Computed values

| crystal | space group | functional | remark | result |
|---|---|---|---|---|
| Al2In2PAsSb2 | Cm, monoclinic | MACE-MPA-0 (machine-learned potential) | - | G_Hill 23.08 GPa; E_VRH 60.37 GPa; ω_max(Γ) of the simulation cell 335.0 cm^-1; energy relative to the composition-weighted average of In4PAsSb2 and Al4PAsSb2 in their Cm forms 13.68 meV per atom; ν (Hill average) 0.308; Vickers hardness (empirical model) 3.485 GPa |
| Rb2KInIBr3 | Pm, monoclinic | PBEsol | - | G_Hill 6.53 GPa; E_VRH 17.10 GPa; ω_max(Γ) of the simulation cell 125.3 cm^-1; energy relative to the composition-weighted average of Rb2KInBr4 and Rb2KInI4 in their P2/m forms 7.948 meV per atom; ν (Hill average) 0.310; aggregate compressional wave velocity V_P 2.546 km s⁻¹ |
| PdAuSb2 | P-3m1, trigonal | SevenNet-l3i5 (machine-learned potential) | - | G_Hill 12.62 GPa; E_VRH 36.17 GPa; elastic stiffness c11 110.9 GPa; elastic stiffness c12 85.77 GPa; elastic stiffness c13 75.64 GPa; elastic stiffness c33 114.4 GPa |
| Lu4Au3Li | P4/mmm, tetragonal | PET-OMat-S (machine-learned potential) | - | G_Hill 26.39 GPa; E_VRH 69.27 GPa; elastic stiffness c11 98.84 GPa; elastic stiffness c12 57.13 GPa; elastic stiffness c13 46.51 GPa; elastic stiffness c33 70.18 GPa |
| ScPdGa | Cmcm, orthorhombic | SevenNet-0 (machine-learned potential) | - | G_Hill 28.46 GPa; E_VRH 78.78 GPa; ν (Hill average) 0.384; aggregate compressional wave velocity V_P 4.667 km s⁻¹; v_t (polycrystal) 2.026 km s⁻¹; elastic Debye temperature θ_D 261.7 K |
| Sr2MgAg | P4mm | PET-OMAD-S (machine-learned potential) | - | G_Hill 13.48 GPa; E_VRH 33.71 GPa; elastic stiffness c11 42.66 GPa; elastic stiffness c12 11.48 GPa; elastic stiffness c13 14.11 GPa; elastic stiffness c33 37.79 GPa |
| LaYIn2O6 | Pmn2_1, orthorhombic | SevenNet-0 (machine-learned potential) | - | G_Hill 52.83 GPa; E_VRH 140.6 GPa; ω_max(Γ) of the simulation cell 571.7 cm^-1; energy relative to the composition-weighted average of LaInO3 and YInO3 in their Pnma forms 3.666 meV per atom; ν (Hill average) 0.331; aggregate compressional wave velocity V_P 5.631 km s⁻¹ |
| Mo4C3 | R3m, rhombohedral | PET-OMat-S (machine-learned potential) | - | G_Hill 111.2 GPa; E_VRH 294.3 GPa; elastic stiffness c11 427.2 GPa; elastic stiffness c12 174.0 GPa; elastic stiffness c13 208.9 GPa; elastic stiffness c33 462.7 GPa |
| YAu3P | P4mm, tetragonal | PET-OMat-S (machine-learned potential) | - | G_Hill 12.82 GPa; E_VRH 36.60 GPa; elastic stiffness c11 121.7 GPa; elastic stiffness c12 108.2 GPa; elastic stiffness c13 79.48 GPa; elastic stiffness c33 75.30 GPa |
| Hg5Se3Te2 | R3m | PBEsol | - | G_Hill 13.71 GPa; E_VRH 37.47 GPa; elastic stiffness c11 69.69 GPa; elastic stiffness c12 37.09 GPa; elastic stiffness c13 32.86 GPa; elastic stiffness c33 75.94 GPa |
| CdZn4Se4Te | Imm2 | Stillinger-Weber (force field) | - | G_Hill 28.00 GPa; E_VRH 73.50 GPa; ν (Hill average) 0.312; aggregate compressional wave velocity V_P 4.331 km s⁻¹; v_t (polycrystal) 2.263 km s⁻¹; elastic Debye temperature θ_D 258.4 K |
| Li2TlAsBr6 | R-3, rhombohedral | PET-OMat-S (machine-learned potential) | - | G_Hill 7.04 GPa; E_VRH 18.03 GPa; elastic stiffness c11 29.75 GPa; elastic stiffness c12 9.68 GPa; elastic stiffness c13 7.01 GPa; elastic stiffness c33 19.48 GPa |
| BiRhI6 | C2 | PET-MAD-S 1.6+D3(BJ) (machine-learned potential) | - | G_Hill 7.20 GPa; E_VRH 18.37 GPa; ν (Hill average) 0.276 |
| Mg2Zn2Se3Te | R3m, rhombohedral | PET-OMAD-S (machine-learned potential) | - | G_Hill 15.70 GPa; E_VRH 42.61 GPa; elastic stiffness c11 77.21 GPa; elastic stiffness c12 38.68 GPa; elastic stiffness c13 33.37 GPa; elastic stiffness c33 80.16 GPa |
| CdMg2SeTe2 | C222, orthorhombic | vdW-DF | doubtful: the cell is unstable against strain in DFT | G_Hill 16.72 GPa; E_VRH 43.80 GPa; ν (Hill average) 0.309; aggregate compressional wave velocity V_P 3.676 km s⁻¹; v_t (polycrystal) 1.931 km s⁻¹; elastic Debye temperature θ_D 205.6 K |
| Cs2Cd2F4BrCl | I4mm, tetragonal | PBEsol | - | G_Hill 8.69 GPa; E_VRH 23.97 GPa; elastic stiffness c11 54.58 GPa; elastic stiffness c12 24.55 GPa; elastic stiffness c13 25.62 GPa |
| CsTlZrF6 | P312 | PBEsol | - | G_Hill 5.37 GPa; E_VRH 14.44 GPa; ν (Hill average) 0.345; aggregate compressional wave velocity V_P 2.318 km s⁻¹; v_t (polycrystal) 1.129 km s⁻¹ |
| Sc2SiGeSe6 | R3 | HSE06+D3(BJ) | - | G_Hill 25.10 GPa; E_VRH 61.81 GPa; ω_max(Γ) of the simulation cell 480.6 cm^-1; energy relative to the composition-weighted average of ScSiSe3 and ScGeSe3 in their R-3 forms 0.539 meV per atom; ν (Hill average) 0.231 |
| Ti2CuAl3 | Cmmm, orthorhombic | EAM (force field) | doubtful: it relaxed to a cell whose proportions differ from the given one's by over 8% | G_Hill 33.05 GPa; E_VRH 86.67 GPa; ν (Hill average) 0.311; aggregate compressional wave velocity V_P 5.433 km s⁻¹; v_t (polycrystal) 2.844 km s⁻¹; elastic Debye temperature θ_D 373.8 K |
| YScAl4 | F-43m, cubic | PET-OMat-S (machine-learned potential) | - | G_Hill 62.32 GPa; E_VRH 148.4 GPa; elastic stiffness c11 168.5 GPa; elastic stiffness c12 35.54 GPa; elastic stiffness c44 59.69 GPa; ν (Hill average) 0.190 |
| Cu3NbSeTe3 | R3m, rhombohedral | PET-OMAD-S (machine-learned potential) | - | G_Hill 20.07 GPa; E_VRH 50.59 GPa; elastic stiffness c11 68.64 GPa; elastic stiffness c12 25.21 GPa; elastic stiffness c13 20.80 GPa; elastic stiffness c33 50.28 GPa |
| AgCdAlTe3 | Cm, monoclinic | PET-OMat-S+D3(BJ) (machine-learned potential) | - | G_Hill 12.90 GPa; E_VRH 35.30 GPa; ν (Hill average) 0.368; aggregate compressional wave velocity V_P 3.344 km s⁻¹; v_t (polycrystal) 1.529 km s⁻¹; elastic Debye temperature θ_D 162.3 K |
| Ba2TiSnS6 | Fm-3m, cubic | MACE-MPA-0 (machine-learned potential) | - | G_Hill 30.40 GPa; E_VRH 79.02 GPa; elastic stiffness c11 105.8 GPa; elastic stiffness c12 45.79 GPa; elastic stiffness c44 30.66 GPa; ν (Hill average) 0.300 |
| Ca2ZnO3 | C2/m, monoclinic | rigid-ion Morse (force field) | - | G_Hill 62.71 GPa; E_VRH 161.8 GPa; ν (Hill average) 0.290; aggregate compressional wave velocity V_P 6.932 km s⁻¹; v_t (polycrystal) 3.767 km s⁻¹; elastic Debye temperature θ_D 544.7 K |